K₂SCl₄Br₂ (space group No. 139) by PET-OMat-S (machine-learned potential) -> mean atomic volume 29.3 Å³/atom